First-principles data

crystal; symmetry; system; method; remark; E_form (E_F at midgap) [eV]
CdInPSe; R3m, #160; Cr_In, in the growth regime where the defect forms most readily; r2SCAN+rVV10 with HSE06 band edges; further charges may be stable; 1.68
type-II clathrate Ge; -; C_Ge, lattice site 8a (0.12 0.12 0.12), growth environment most favourable for its incorporation; r2SCAN with HSE06 band edges; -; 2.04
chalcopyrite In₀.₅Al₀.₅As; -; In_Al, in the growth regime where the defect forms most readily; r2SCAN+rVV10 with HSE06 band edges; -; 0.10
Ga3Al2P3S3; Pmm2; P vacancy, site 1c at 0.5 0 0.74, in the growth that favours it most; r2SCAN with HSE06 band edges; further charges may be stable; 2.43
CaBi₆V₄O₂₀; P1̄, #2; Vac_O, 2i, frac. coords. 0.06 0.81 0.42, growth conditions minimizing the defect's E_form; r2SCAN with HSE06 band edges; further charges may be stable; -0.14
CuZn₃InS₅; P1, #1; Cu_Zn, lattice site 1a (0.99 0.4 0.79), growth environment most favourable for its incorporation; r2SCAN with HSE06 band edges; further charges may be stable; -0.05
CsNb4Br11; Pmma; S on Br's site, site 4j at 0.09 0.5 0.22, in the growth that favours it most; r2SCAN+rVV10 with HSE06 band edges; -; 0.55
HgCd₂S₃; Cmc2₁, #36; Cd_Hg, in the growth regime where the defect forms most readily; r2SCAN+rVV10 with HSE06 band edges; Its formation energy is below zero at every Fermi level, so either the crystal takes up this defect in bulk, or a competing phase that would limit it isn't listed; -0.11